Computed values

PBEsol predicts that a magnesium interstitial in ZB InAs (q = +2) has a d(Mg–As) for the 4 closest As atoms of 2.66 Å and a d(Mg–In) for the 6 closest In atoms of 3.19 Å.